| Crystal | Case | Method | Remark | Quadrupole coupling C_Q of ¹⁷O [MHz] |
|---|---|---|---|---|
| reduced-density amorphous InGaZnO4 (ρ = 5.24 g cm⁻³) | O atom (bonded to 2 Ga and 2 Zn; 3.34 Å from the defect) at an O vacancy (charge +2; the missing O was bonded to 2 Ga and 1 Zn; nearest metals Ga at 1.8 Å, Ga at 2.0 Å, Zn at 2.3 Å, Zn at 3.0 Å and Zn at 3.7 Å) | LAK on r2SCAN geometries | such values missed their lab check; a learned potential made the glass; includes a lasting rearrangement of the glass | 3.59 |